With r2SCAN meta-GGA, we obtain for LaYRu (P2$_{1}$/c) a real relative permittivity (n² − k²) at 633 nm of 3.6 and an imaginary permittivity ε″ at 633 nm of 19. Calculations on Sr$_{3}$Cu$_{4}$Sb$_{4}$ (Immm) with r2SCAN meta-GGA yield a real relative permittivity (n² − k²) at 633 nm of 18 and an imaginary permittivity ε″ at 633 nm of 14. Calculations on K2Tl2Te2Se (C2/m) with r²SCAN+rVV10 yield a real relative permittivity (n² − k²) at 633 nm of 3.7 and an imaginary permittivity ε″ at 633 nm of 3.5. Calculations on SrPdCd2 (Cmcm) with r2SCAN meta-GGA yield a real relative permittivity (n² − k²) at 633 nm of -11 and an imaginary permittivity ε″ at 633 nm of 12. Calculations on HfTiP2 (P-6m2) with r2SCAN meta-GGA yield a real relative permittivity (n² − k²) at 633 nm of -1.3 and an imaginary permittivity ε″ at 633 nm of 19. With r2SCAN meta-GGA, we obtain for Pd$_{5}$InAl$_{2}$ (I4/mmm) a real relative permittivity (n² − k²) at 633 nm of -9.4 and an imaginary permittivity ε″ at 633 nm of 14. Calculations on Ca$_{2}$PtCu$_{3}$Ge$_{4}$ (P-4m2) with r2SCAN meta-GGA yield a real relative permittivity (n² − k²) at 633 nm of -11 and an imaginary permittivity ε″ at 633 nm of 10. With r2SCAN meta-GGA, we obtain for Ca2PdAg (P4/mmm) a real relative permittivity (n² − k²) at 633 nm of -12 and an imaginary permittivity ε″ at 633 nm of 7.3. Calculations on ZrCuZn$_{2}$ (Cmcm) with r2SCAN meta-GGA yield a real relative permittivity (n² − k²) at 633 nm of 0.59 and an imaginary permittivity ε″ at 633 nm of 23. With r2SCAN meta-GGA, we obtain for CsCl-type thorium monoselenide a real relative permittivity (n² − k²) at 633 nm of -4.5 and an imaginary permittivity ε″ at 633 nm of 11. With r2SCAN meta-GGA, we obtain for LaSc$_{3}$Ag$_{4}$ (P4/mmm) a real relative permittivity (n² − k²) at 633 nm of -4.2 and an imaginary permittivity ε″ at 633 nm of 9.1. With r2SCAN meta-GGA, we obtain for La$_{2}$Rh$_{3}$Si (R-3m) a real relative permittivity (n² − k²) at 633 nm of 1.9 and an imaginary permittivity ε″ at 633 nm of 22. Calculations on V$_{2}$MnCo$_{9}$ (P4/mmm) with r2SCAN meta-GGA yield a real relative permittivity (n² − k²) at 633 nm of -2.8 and an imaginary permittivity ε″ at 633 nm of 31. Calculations on Nb$_{6}$RuPd (I4/mmm) with r2SCAN meta-GGA yield a real relative permittivity (n² − k²) at 633 nm of -12 and an imaginary permittivity ε″ at 633 nm of 33. With r2SCAN meta-GGA, we obtain for HfTi3N4 (Cmmm) a real relative permittivity (n² − k²) at 633 nm of -9.8 and an imaginary permittivity ε″ at 633 nm of 2.6. With r2SCAN meta-GGA, we obtain for VCrPt$_{2}$ (P4/mmm) a real relative permittivity (n² − k²) at 633 nm of 12 and an imaginary permittivity ε″ at 633 nm of 29.